Task: estimate the PET-MAD-S 1.6 (machine-learned potential) result for W$_{3}$Mo$_{2}$Si$_{10}$ (#69) (remark: without LO-TO splitting).
Answer: highest-frequency Γ mode without LO–TO splitting 443 1/cm

Task: estimate the DFT-PBE result for L12 Pt$_{3}$Ga (+1.5% strain applied along the [001] axis).
Answer: DOS within ~0.2 eV of E$_{F}$ 0.691 states/eV per atom, mean Fermi velocity ⟨v$_{F}$⟩ 3.387 10⁵ m/s and σ (uniaxial, tension positive) 2.766 GPa

Task: estimate the DFT-PBE result for NaLiNi$_{2}$O$_{4}$ (#12) (biaxially strained by +2% in the (001) plane, cell otherwise fixed).
Answer: maximum local spin moment 0.730 μB, strain energy 6.428 meV/atom and mean biaxial stress (tension positive) 5.463 GPa

Q: What does GFN1-xTB (tight binding) give for zinc-blende SiSn (P = 2 GPa)?
A: The V/N is 27 Å³/atom.